Simulation summary

Iridium-193 Mössbauer spectra of CaPdIrO₆ in P3̄1c, trigonal was studied in DFT (r2SCAN), where its quadrupolar splitting for Ir equals 1.43 mm/s, its zz component of the Ir electric-field-gradient tensor in its principal axis system equals 9.29 ×10²¹ V/m² and its asymmetry parameter of the electric field gradient at Ir equals 0.00. Gold-197 Mössbauer spectra of Au₂InBi in R3̄m, rhombohedral was studied in DFT (r2SCAN), where its quadrupolar splitting for Au equals 0.23 mm/s, its zz component of the Au electric-field-gradient tensor in its principal axis system equals 2.16 ×10²¹ V/m² and its asymmetry parameter of the electric field gradient at Au equals 0.00. Within DFT (r2SCAN), iridium-193 Mössbauer spectra of K₄Rh₃IrSe₈ in R3̄m, rhombohedral is found to have a quadrupolar splitting for Ir of 1.18 mm/s, a zz component of the Ir electric-field-gradient tensor in its principal axis system of 7.62 ×10²¹ V/m² and an asymmetry parameter of the electric field gradient at Ir of 0.00. Gold-197 Mössbauer spectra of LaAu₃In₇ in R3̄c, rhombohedral was studied in DFT (r2SCAN), where its quadrupolar splitting for Au equals -0.99 mm/s, its zz component of the Au electric-field-gradient tensor in its principal axis system equals -9.04 ×10²¹ V/m² and its asymmetry parameter of the electric field gradient at Au equals 0.44. The 197Au Mössbauer spectrum of AgAuIn in P4/nmm was studied in DFT (r2SCAN), where its quadrupolar splitting for Au equals -1.34 mm/s, its zz component of the Au electric-field-gradient tensor in its principal axis system equals -12.6 ×10²¹ V/m² and its asymmetry parameter of the electric field gradient at Au equals 0.00. Gold-197 Mössbauer spectra of AuSbTeO₆ in P3̄1c, trigonal was studied in DFT (r2SCAN), where its quadrupolar splitting for Au equals -0.52 mm/s, its zz component of the Au electric-field-gradient tensor in its principal axis system equals -4.94 ×10²¹ V/m² and its asymmetry parameter of the electric field gradient at Au equals 0.00. Within DFT (r2SCAN), the 197Au Mössbauer spectrum of BaAu2Zn2 in I4/mmm is found to have a quadrupolar splitting for Au of -1.06 mm/s, a zz component of the Au electric-field-gradient tensor in its principal axis system of -9.98 ×10²¹ V/m² and an asymmetry parameter of the electric field gradient at Au of 0.00. The 197Au Mössbauer spectrum of Ca2ScAu2 in P4/mbm was studied in DFT (r2SCAN), where its quadrupolar splitting for Au equals -0.79 mm/s, its zz component of the Au electric-field-gradient tensor in its principal axis system equals -7.39 ×10²¹ V/m² and its asymmetry parameter of the electric field gradient at Au equals 0.24. Within DFT (r2SCAN), the 197Au Mössbauer spectrum of MgAu2 in Cmcm is found to have a quadrupolar splitting for Au of -1.10 mm/s, a zz component of the Au electric-field-gradient tensor in its principal axis system of -10.4 ×10²¹ V/m² and an asymmetry parameter of the electric field gradient at Au of 0.07. Within DFT (r2SCAN), gold-197 Mössbauer spectra of CuAuSn₆ in C2/m, monoclinic is found to have a quadrupolar splitting for Au of 0.88 mm/s, a zz component of the Au electric-field-gradient tensor in its principal axis system of 8.15 ×10²¹ V/m² and an asymmetry parameter of the electric field gradient at Au of 0.33. Gold-197 Mössbauer spectra of Sr₂AuGa₇ in P4̄m2, tetragonal was studied in DFT (r2SCAN), where its quadrupolar splitting for Au equals -1.36 mm/s, its zz component of the Au electric-field-gradient tensor in its principal axis system equals -12.8 ×10²¹ V/m² and its asymmetry parameter of the electric field gradient at Au equals 0.00. Gold-197 Mössbauer spectra of SrAuSi₃ in I4mm, tetragonal was studied in DFT (r2SCAN), where its quadrupolar splitting for Au equals -0.66 mm/s, its zz component of the Au electric-field-gradient tensor in its principal axis system equals -6.24 ×10²¹ V/m² and its asymmetry parameter of the electric field gradient at Au equals 0.00. Gold-197 Mössbauer spectra of Ba₂Ag₂Au in Amm2, orthorhombic was studied in DFT (r2SCAN), where its quadrupolar splitting for Au equals 2.61 mm/s, its zz component of the Au electric-field-gradient tensor in its principal axis system equals 23.4 ×10²¹ V/m² and its asymmetry parameter of the electric field gradient at Au equals 0.56. Gold-197 Mössbauer spectra of Y₃IrAu₂ in P4/mmm, tetragonal was studied in DFT (r2SCAN), where its quadrupolar splitting for Au equals 0.04 mm/s, its zz component of the Au electric-field-gradient tensor in its principal axis system equals 0.39 ×10²¹ V/m² and its asymmetry parameter of the electric field gradient at Au equals 0.00. Within DFT (r2SCAN), gold-197 Mössbauer spectra of Hf₄AuC₂As in P6̄m2, hexagonal is found to have a quadrupolar splitting for Au of -4.18 mm/s, a zz component of the Au electric-field-gradient tensor in its principal axis system of -39.5 ×10²¹ V/m² and an asymmetry parameter of the electric field gradient at Au of 0.00. Gold-197 Mössbauer spectra of BaAu(SeO₃)₂ in C2/c, monoclinic was studied in DFT (r2SCAN), where its quadrupolar splitting for Au equals 2.55 mm/s, its zz component of the Au electric-field-gradient tensor in its principal axis system equals 23.7 ×10²¹ V/m² and its asymmetry parameter of the electric field gradient at Au equals 0.30. The 197Au Mössbauer spectrum of Cu2AuGa in Pmmn was studied in DFT (r2SCAN), where its quadrupolar splitting for Au equals -1.14 mm/s, its zz component of the Au electric-field-gradient tensor in its principal axis system equals -10.6 ×10²¹ V/m² and its asymmetry parameter of the electric field gradient at Au equals 0.32. Within DFT (r2SCAN), gold-197 Mössbauer spectra of Ho₂Au₂In in P4/mbm, tetragonal is found to have a quadrupolar splitting for Au of 2.19 mm/s, a zz component of the Au electric-field-gradient tensor in its principal axis system of 19.2 ×10²¹ V/m² and an asymmetry parameter of the electric field gradient at Au of 0.70. Iridium-193 Mössbauer spectra of Sr₃IrIn₃Ge₂ in P6̄2m, hexagonal was studied in DFT (r2SCAN), where its quadrupolar splitting for Ir equals -1.62 mm/s, its zz component of the Ir electric-field-gradient tensor in its principal axis system equals -10.5 ×10²¹ V/m² and its asymmetry parameter of the electric field gradient at Ir equals 0.00. Iridium-193 Mössbauer spectra of BaIrAl₉ in P6₃/mmc, hexagonal was studied in DFT (r2SCAN), where its quadrupolar splitting for Ir equals -0.71 mm/s, its zz component of the Ir electric-field-gradient tensor in its principal axis system equals -4.61 ×10²¹ V/m² and its asymmetry parameter of the electric field gradient at Ir equals 0.00. The 193Ir Mössbauer spectrum of MgCoIr in Imma was studied in DFT (r2SCAN), where its quadrupolar splitting for Ir equals -4.13 mm/s, its zz component of the Ir electric-field-gradient tensor in its principal axis system equals -26.4 ×10²¹ V/m² and its asymmetry parameter of the electric field gradient at Ir equals 0.30. The 193Ir Mössbauer spectrum of FeCo7Ir2 in P-1 was studied in DFT (r2SCAN), where its quadrupolar splitting for Ir equals -0.24 mm/s, its zz component of the Ir electric-field-gradient tensor in its principal axis system equals -1.40 ×10²¹ V/m² and its asymmetry parameter of the electric field gradient at Ir equals 0.79. Within DFT (r2SCAN), iridium-193 Mössbauer spectra of YIrO₅ in C2/c, monoclinic is found to have a quadrupolar splitting for Ir of -2.73 mm/s, a zz component of the Ir electric-field-gradient tensor in its principal axis system of -17.6 ×10²¹ V/m² and an asymmetry parameter of the electric field gradient at Ir of 0.13. Gold-197 Mössbauer spectra of Cs₅AuPoO₂ in P4/mmm, tetragonal was studied in r2SCAN+rVV10, where its quadrupolar splitting for Au equals -6.52 mm/s, its zz component of the Au electric-field-gradient tensor in its principal axis system equals -61.4 ×10²¹ V/m² and its asymmetry parameter of the electric field gradient at Au equals 0.00. Gold-197 Mössbauer spectra of Cu₄Au₄Sn in I4/m, tetragonal was studied in DFT (r2SCAN), where its quadrupolar splitting for Au equals -0.71 mm/s, its zz component of the Au electric-field-gradient tensor in its principal axis system equals -5.88 ×10²¹ V/m² and its asymmetry parameter of the electric field gradient at Au equals 0.96. Gold-197 Mössbauer spectra of PbAu₂F₈ in I422, tetragonal was studied in DFT (r2SCAN), where its quadrupolar splitting for Au equals -2.33 mm/s, its zz component of the Au electric-field-gradient tensor in its principal axis system equals -22.0 ×10²¹ V/m² and its asymmetry parameter of the electric field gradient at Au equals 0.04. Iridium-193 Mössbauer spectra of MgIr₂B₂ in Fddd, orthorhombic was studied in DFT (r2SCAN), where its quadrupolar splitting for Ir equals 6.48 mm/s, its zz component of the Ir electric-field-gradient tensor in its principal axis system equals 41.4 ×10²¹ V/m² and its asymmetry parameter of the electric field gradient at Ir equals 0.31. Iridium-193 Mössbauer spectra of IrBr₂Cl₂ in P2/m, monoclinic was studied in r2SCAN+rVV10, where its quadrupolar splitting for Ir equals -1.88 mm/s, its zz component of the Ir electric-field-gradient tensor in its principal axis system equals -12.2 ×10²¹ V/m² and its asymmetry parameter of the electric field gradient at Ir equals 0.08. Gold-197 Mössbauer spectra of Ba₂AuSi₂ in C2/m, monoclinic was studied in DFT (r2SCAN), where its quadrupolar splitting for Au equals 5.08 mm/s, its zz component of the Au electric-field-gradient tensor in its principal axis system equals 47.8 ×10²¹ V/m² and its asymmetry parameter of the electric field gradient at Au equals 0.12. Iridium-193 Mössbauer spectra of Sr₃TiIrO₇ in I4mm, tetragonal was studied in DFT (r2SCAN), where its quadrupolar splitting for Ir equals -1.60 mm/s, its zz component of the Ir electric-field-gradient tensor in its principal axis system equals -10.4 ×10²¹ V/m² and its asymmetry parameter of the electric field gradient at Ir equals 0.00. Iridium-193 Mössbauer spectra of LaIr₃Sn₂ in P6/mmm, hexagonal was studied in DFT (r2SCAN), where its quadrupolar splitting for Ir equals 1.33 mm/s, its zz component of the Ir electric-field-gradient tensor in its principal axis system equals 8.15 ×10²¹ V/m² and its asymmetry parameter of the electric field gradient at Ir equals 0.61. Iridium-193 Mössbauer spectra of ScIrO₄ in P2₁/c, monoclinic was studied in DFT (r2SCAN), where its quadrupolar splitting for Ir equals -3.02 mm/s, its zz component of the Ir electric-field-gradient tensor in its principal axis system equals -17.3 ×10²¹ V/m² and its asymmetry parameter of the electric field gradient at Ir equals 0.92.